Simulation summary

crystal, method, remark, adsorption energy relative to the free atom (negative = bound) [eV]
a single B adatom on Pt(100), PBEsol, not checked against measurements, -8.529
osmium adatom on palladium (100), RPBE, "the same calculation in r2SCAN+rVV10 missed its lab check on metal adatoms; the adatom is metastable, as it's lower once it enters or rearranges the surface; the slab's magnetism may be an artefact", -4.899
zinc adatom on ruthenium (10-10), r2SCAN+rVV10, this method missed its lab check on metal adatoms; the slab's magnetism may be an artefact, -2.413
a single Zr adatom on Rh(100), PBEsol, the same calculation in r2SCAN+rVV10 missed its lab check on metal adatoms, -8.686
one adsorbed W atom on a (110)-oriented Mo substrate compressed by 3% along both in-plane directions, RPBE, the same calculation in r2SCAN+rVV10 missed its lab check on metal adatoms, -5.980
chlorine adatom on zirconium (0001), r2SCAN+rVV10, not checked against measurements; the slab's magnetism may be an artefact, -5.340
"a single Y adatom on bare NiSi(010), in the setting Pnma, whose b is the shortest axis", RPBE, "the same calculation in r2SCAN+rVV10 missed its lab check on metal adatoms; the adatom is metastable, as it's lower once it enters or rearranges the surface; the thin slab distorts; the surface is metastable, as it has a lower form", -5.308
adsorbed Na monomer on Si(100)-(2×1) with one Cl at each end of every surface dimer, r2SCAN+rVV10, this method missed its lab check on metal adatoms; may depend on the cell and k-mesh, -2.379
a single Ta adatom on V(110), PBEsol, the same calculation in r2SCAN+rVV10 missed its lab check on metal adatoms, -7.342
a single B adatom on Ta(100), RPBE, not checked against measurements, -6.997
"Al adatom on clean anatase-TiO2(101), single-adatom limit", HSE06+D3(BJ)//r2SCAN+rVV10, "the same calculation in r2SCAN+rVV10 missed its lab check on metal adatoms; the adatom is metastable, as it's lower once it enters or rearranges the surface; it lies within the top layers, so is no ordinary adatom; the program warned about an electronic state", -3.748
one adsorbed Mn atom on a (110)-oriented Cu substrate compressed by 1.5% along both in-plane directions, r2SCAN+rVV10, this method missed its lab check on metal adatoms, -3.044
single Mg atom adsorbed on clean AlN(10-10), r2SCAN+rVV10, this method missed its lab check on metal adatoms, -1.534
single Mo adatom on Al(111) with Pb in a quarter of its top layer, PBEsol, "the same calculation in r2SCAN+rVV10 missed its lab check on metal adatoms; the adatom is metastable, as it's lower once it enters or rearranges the surface; functionals disagree on its spin; the added element's arrangement is assumed", -4.549
carbon adatom on gold (111), PBEsol, not checked against measurements, -5.103
a single Sb adatom on bare InAs(110), rev-vdW-DF2, not checked against measurements, -2.046
adsorbed Zn monomer on TiN(111) precovered with one monolayer of F in the positions of the next N atoms, r2SCAN+rVV10, this method missed its lab check on metal adatoms; an idealized termination, -0.113
single Mg atom adsorbed on clean ZrN(100), rev-vdW-DF2, the same calculation in r2SCAN+rVV10 missed its lab check on metal adatoms; the program warned about an electronic state, -0.915
single Re adatom on a WS2 monolayer, rev-vdW-DF2, "the same calculation in r2SCAN+rVV10 missed its lab check on metal adatoms; the adatom is metastable, as it's lower once it enters or rearranges the surface", -1.361
"a single Fe adatom on bare WC(0001), ending in W", r2SCAN+rVV10, this method missed its lab check on metal adatoms, -4.309
a single F adatom on Ir(100), RPBE, not checked against measurements, -3.399
single N atom adsorbed on clean MgO(100), r2SCAN+rVV10, not checked against measurements, -0.924
a single C adatom on bare GaAs(110), r2SCAN+rVV10, "not checked against measurements; the adatom is metastable, as it's lower once it enters or rearranges the surface", -3.872
one Ag adatom on graphene stretched biaxially by 1.5%, r2SCAN+rVV10, this method missed its lab check on metal adatoms, -0.278